DFT results

Crystal  System  Functional  Remark  Result
amorphous In-Zn-O with In:Zn = 1:5  Zn atom (bonded to 4 O; 3.17 Å from the defect) at an O vacancy (charge +2; the missing O was bonded to 4 Zn; nearest metals Zn at 2.0 Å, Zn at 2.4 Å, Zn at 2.4 Å, Zn at 2.5 Å and Zn at 3.2 Å)  DFT (r2SCAN)  such values missed their lab check; a learned potential made the glass; includes a lasting rearrangement of the glass; the sign means little, as η is near 1  quadrupole coupling C_Q of ⁶⁷Zn -16.4 MHz; field-gradient asymmetry η 0.98
amorphous InGaZnO4 of low density (4.75 g/cm³)  Zn atom (bonded to 3 O and 1 H; to 4 O without the defect; 1.97 Å from the defect) at an O vacancy holding one H (charge +1; as H on metal; the missing O was bonded to 1 In and 3 Zn; nearest metals Zn at 1.9 Å, In at 1.9 Å, Zn at 2.0 Å, Zn at 3.1 Å and Zn at 3.2 Å)  DFT (r2SCAN)  such values missed their lab check; a learned potential made the glass  quadrupole coupling C_Q of ⁶⁷Zn -34.0 MHz; field-gradient asymmetry η 0.75
amorphous In-Ga-Zn oxide (In:Ga:Zn = 1:3:6)  Zn atom (bonded to 4 O; 3.46 Å from the defect) at an O vacancy holding one H (charge -1; as H on metal; the missing O was bonded to 1 In, 1 Ga and 2 Zn; nearest metals Ga at 1.9 Å, Zn at 2.0 Å, Zn at 2.3 Å, In at 2.9 Å and Zn at 3.5 Å)  HSE06 on r²SCAN geometries  such values missed their lab check; a learned potential made the glass; it may ionize in a larger cell; metals trap two of the electrons, and in HSE06 such forms are almost never as stable as charge +1  quadrupole coupling C_Q of ⁶⁷Zn 20.0 MHz
amorphous In-Ga-Zn oxide (In:Ga:Zn = 2:1:1)  Zn atom (bonded to 4 O at 1.93 to 2.16 Å), defect-free, quenched sample 7  r²SCAN with semicore states  such values missed their lab check; a learned potential made the glass  quadrupole coupling C_Q of ⁶⁷Zn 25.7 MHz
a-InGaZnO (In:Ga:Zn = 4:2:3)  Zn atom (bonded to 4 O at 1.93 to 2.00 Å) (the lower in coupling of 2 such), defect-free, quenched sample 3  LAK on r²SCAN geometries  such values missed their lab check; a learned potential made the glass  quadrupole coupling C_Q of ⁶⁷Zn -11.3 MHz
amorphous Ga-Zn-O with Ga:Zn = 1:5  Zn atom (bonded to 4 O; to 3 O without the defect; 3.25 Å from the defect) at an O vacancy (charge +2; the missing O was bonded to 4 Zn; nearest metals Zn at 1.9 Å, Zn at 2.4 Å, Zn at 2.7 Å, Zn at 2.8 Å and Ga at 3.1 Å)  DFT (r2SCAN)  such values missed their lab check; a learned potential made the glass; includes a lasting rearrangement of the glass  quadrupole coupling C_Q of ⁶⁷Zn 18.8 MHz; field-gradient asymmetry η 0.63
amorphous In-Ga-Zn oxide (In:Ga:Zn = 2:1:2)  Zn atom (bonded to 4 O; 3.10 Å from the defect) at an O vacancy (charge +2; the missing O was bonded to 2 In and 1 Zn; nearest metals In at 2.3 Å, In at 2.4 Å, Zn at 2.8 Å, In at 2.8 Å and In at 3.1 Å)  DFT (r2SCAN)  such values missed their lab check; a learned potential made the glass  quadrupole coupling C_Q of ⁶⁷Zn 28.8 MHz; field-gradient asymmetry η 0.21
a-InGaZnO (In:Ga:Zn = 1:2:1)  Zn atom (bonded to 4 O at 1.91 to 2.20 Å), defect-free, quenched sample 2  HSE06 on r²SCAN geometries  such values missed their lab check; a learned potential made the glass  quadrupole coupling C_Q of ⁶⁷Zn 29.2 MHz
amorphous In-Zn oxide (In:Zn = 1:1)  Zn atom (bonded to 4 O; 2.89 Å from the defect) at interstitial H (charge -1; as H on metal; nearest metals Zn at 1.7 Å, Zn at 1.8 Å, In at 2.8 Å, Zn at 2.9 Å and Zn at 3.1 Å)  HSE06 on r²SCAN geometries  such values missed their lab check; a learned potential made the glass; usually not the lowest form at this charge  quadrupole coupling C_Q of ⁶⁷Zn 15.7 MHz
amorphous Ga-Zn-O with Ga:Zn = 1:2  Zn atom (bonded to 5 O; to 4 O without the defect; 3.47 Å from the defect) at interstitial H (charge -1; as a hydroxyl; nearest metals Ga at 2.3 Å, Zn at 2.4 Å, Ga at 2.7 Å, Ga at 2.8 Å and Zn at 2.9 Å)  LAK on r²SCAN geometries  such values missed their lab check; a learned potential made the glass; metals trap two of the electrons, and in HSE06 such forms are almost never as stable as charge +1  quadrupole coupling C_Q of ⁶⁷Zn -17.5 MHz
amorphous In-Zn-O with In:Zn = 2:1  Zn atom (bonded to 4 O at 1.91 to 2.15 Å), defect-free, quenched sample 1  r²SCAN with semicore states  such values missed their lab check; a learned potential made the glass  quadrupole coupling C_Q of ⁶⁷Zn 25.8 MHz
a-InGaZnO (In:Ga:Zn = 5:1:6)  Zn atom (bonded to 4 O and 1 H; to 5 O without the defect; 1.87 Å from the defect) at an O vacancy holding one H (charge -1; as H on metal; the missing O was bonded to 1 In, 1 Ga and 2 Zn; nearest metals Zn at 2.0 Å, In at 2.1 Å, Zn at 2.3 Å, Ga at 2.4 Å and Zn at 2.9 Å)  LAK on r²SCAN geometries  such values missed their lab check; a learned potential made the glass; it may ionize in a larger cell; metals trap two of the electrons, and in HSE06 such forms are almost never as stable as charge +1  quadrupole coupling C_Q of ⁶⁷Zn -13.1 MHz
amorphous In-Zn oxide (In:Zn = 1:2)  Zn atom (bonded to 4 O at 1.95 to 2.05 Å), defect-free, quenched sample 1  HSE06 on r²SCAN geometries  such values missed their lab check; a learned potential made the glass  quadrupole coupling C_Q of ⁶⁷Zn 19.6 MHz
amorphous In-Ga-Zn oxide (In:Ga:Zn = 3:1:2)  Zn atom (bonded to 4 O; 3.66 Å from the defect) at an O vacancy holding one H (charge +1; as H on metal; the missing O was bonded to 1 In, 1 Ga and 2 Zn; nearest metals Ga at 1.7 Å, In at 2.2 Å, Zn at 2.9 Å, Zn at 3.0 Å and Zn at 3.0 Å)  DFT (r2SCAN)  such values missed their lab check; a learned potential made the glass; includes a lasting rearrangement of the glass  quadrupole coupling C_Q of ⁶⁷Zn 17.7 MHz; field-gradient asymmetry η 0.62
amorphous In-Ga-Zn oxide (In:Ga:Zn = 1:3:2)  Zn atom (bonded to 5 O; 3.39 Å from the defect) at an O vacancy (charge 0; the missing O was bonded to 1 In and 3 Ga; nearest metals Ga at 1.4 Å, Ga at 1.5 Å, Ga at 2.4 Å, In at 2.4 Å and Ga at 3.2 Å)  LAK on r²SCAN geometries  such values missed their lab check; a learned potential made the glass  quadrupole coupling C_Q of ⁶⁷Zn -17.8 MHz
amorphous In-Ga-Zn oxide (In:Ga:Zn = 4:1:1)  Zn atom (bonded to 4 O at 1.93 to 2.11 Å), defect-free, quenched sample 4  HSE06 on r²SCAN geometries  such values missed their lab check; a learned potential made the glass  quadrupole coupling C_Q of ⁶⁷Zn -21.0 MHz
a-InGaZnO (In:Ga:Zn = 1:1:4)  Zn atom (bonded to 4 O; 3.47 Å from the defect) at interstitial H (charge +1; as a hydroxyl; nearest metals Zn at 2.3 Å, Zn at 2.4 Å, Zn at 2.4 Å, Zn at 2.6 Å and Zn at 2.7 Å)  LAK on r²SCAN geometries  such values missed their lab check; a learned potential made the glass; includes a lasting rearrangement of the glass  quadrupole coupling C_Q of ⁶⁷Zn -10.3 MHz
a-InGaZnO (In:Ga:Zn = 2:1:3)  Zn atom (bonded to 4 O; to 5 O without the defect; 2.25 Å from the defect) at interstitial H (charge +1; as a hydroxyl; nearest metals Zn at 2.3 Å, Zn at 2.3 Å, Zn at 2.7 Å, Zn at 2.7 Å and Ga at 2.8 Å)  DFT (r2SCAN)  such values missed their lab check; a learned potential made the glass  quadrupole coupling C_Q of ⁶⁷Zn 17.8 MHz; field-gradient asymmetry η 0.21
amorphous In-Zn-O with In:Zn = 1:3  Zn atom (bonded to 5 O; 3.37 Å from the defect) at an O vacancy (charge 0; the missing O was bonded to 1 In and 3 Zn; nearest metals In at 1.7 Å, Zn at 1.8 Å, Zn at 1.9 Å, Zn at 2.3 Å and Zn at 3.4 Å)  HSE06 on r²SCAN geometries  such values missed their lab check; a learned potential made the glass  quadrupole coupling C_Q of ⁶⁷Zn -13.8 MHz
a-InGaZnO (In:Ga:Zn = 1:1:2)  Zn atom (bonded to 4 O at 1.95 to 2.00 Å), defect-free, quenched sample 6  HSE06 on r²SCAN geometries  such values missed their lab check; a learned potential made the glass  quadrupole coupling C_Q of ⁶⁷Zn -6.1 MHz
a-InGaZnO (In:Ga:Zn = 2:2:1)  Zn atom (bonded to 4 O at 1.89 to 2.15 Å), defect-free, quenched sample 5  LAK on r²SCAN geometries  such values missed their lab check; a learned potential made the glass; the sign means little, as η is near 1  quadrupole coupling C_Q of ⁶⁷Zn 20.6 MHz
a-InGaZnO (In:Ga:Zn = 3:1:1)  Zn atom (bonded to 4 O at 1.95 to 2.07 Å), defect-free, quenched sample 3  DFT (r2SCAN)  such values missed their lab check; a learned potential made the glass  quadrupole coupling C_Q of ⁶⁷Zn 16.9 MHz; field-gradient asymmetry η 0.46